rev-vdW-DF2 predicts that an adatom of Se on free-standing monolayer WSe2 (2H) under 2% biaxial compression has a stable charge state at midgap Fermi level of 0.00 e.